DFT results

formula & symmetry & case & functional & remark & result & experiment \\
\hline
4H-AgI & P63mc & sheet, 1 layer & HSE06+D3 & - & calculated smallest valence-to-conduction band gap at the same k-point 3.157 eV; directional harmonic mean hole mass ⟨1/m$_h$*⟩⁻¹ 0.539 m₀ & bulk AgI (wurtzite, P63mc): band gap 2.8 eV (300 K) \\
WPt6Au & P4/mmm & Ga substituting for Au, 1 in 4 & SevenNet-0 (machine-learned potential) & - & substitution energy E$_{sub}$ -1.82 eV & - \\
Ca$_3$Ag$_3$As$_2$Sb & P-62m & (10-10) face, 18.7 Å film & PBEsol+D3(BJ) & - & calculated band gap 0.00 eV & - \\
TaMo$_{10}$ & C2/m & - & vdW-DF-C09 & doubtful: it includes the strain energy of another functional's geometry & heat of formation -0.04 eV/atom & - \\
Ag$_8$Cu & P-31m & - & DFT-PBEsol & without LO-TO splitting & top zone-centre optical mode 175 cm-1 & - \\
Mg5Zn & P-6m2 & (11-20) surface, 9.4 Å film & DFT-HSE06 & doubtful: it includes the strain energy of another functional's geometry & surface energy σ 0.73 J/m^2 & - \\
WPd$_2$ & Immm & (1 0 0) face, 5.5 Å film & DFT-PBEsol & - & WF 4.80 eV & - \\
Cu$_8$Zn$_2$GaGe & P-1 & - & MACE-MPA-0 (machine-learned potential) & - & G$_{Hill}$ 33.95 GPa; Young's modulus E in the Hill approximation 92.82 GPa; maximum zone-centre phonon frequency ω$_{max}$ of the modelled cell 219.2 cm-1; mixing enthalpy with respect to C2/m Cu$_4$ZnGa and C2/m Cu$_4$ZnGe -1.440 meV atom⁻¹; Poisson's ratio (Voigt–Reuss–Hill average) 0.367; longitudinal acoustic velocity (polycrystalline average) 4.391 km/s & - \\
BaTaRhO6 & P312 & - & PBEsol+DMFT & - & maximum dynamically screened moment of a d shell in the paramagnetic state 1.368 Bohr magnetons; maximum instantaneous local moment of a d shell 1.865 Bohr magnetons & - \\
BaVO$_3$Cl & Pnma & substitutional N on the O site (N$_\text{O}$) (2-fold site), 1 in 24 & vdW-DF-C09 & - & net magnetic moment of the simulation cell (spin only) 1 Bohr magnetons; largest atomic spin magnetic moment 0.554 Bohr magnetons & - \\
Cu4Bi4Hf2O8Se3S & Amm2 & - & SevenNet-l3i5 (machine-learned potential) & doubtful: the cell and its end members may not have kept one structure & mixing enthalpy with respect to I4/mmm Cu$_2$Bi$_2$HfO$_4$Se$_2$ and I4/mmm Cu$_2$Bi$_2$HfO$_4$S$_2$ 0.237 meV atom⁻¹ & - \\
beryllium diphosphide (BeP$_2$) & P2$_1$/c & - & PBEsol+D3(BJ) & doubtful: it includes the strain energy of another functional's geometry & heat of formation -0.28 eV/atom & - \\
TaNb$_2$Mo$_3$ & Amm2 & - & DFT-r2SCAN & - & heat of formation -0.10 eV/atom & - \\
In$_4$NP$_3$ & Amm2 & neutral vacant P site (Va$_\text{P}$) (site 2 of 2), 32-atom cell & DFT-PBEsol & - & calculated energy gap between occupied and unoccupied states 0.000 eV & - \\
CsClF2 & R-3m & neutral Cl vacancy, 32-atom cell, from the pure elements & DFT-PBEsol & - & defect formation enthalpy ΔH$_f$ 2.01 eV & - \\
CoNi2 & I41/amd & - & MEAM (force field) & - & G$_{Hill}$ 92.35 GPa; Young's modulus E in the Hill approximation 239.7 GPa; elastic constant C$_{11}$ 276.5 GPa; elastic constant C$_{12}$ 158.9 GPa; elastic constant C$_{13}$ 157.4 GPa; elastic constant C$_{33}$ 276.5 GPa & - \\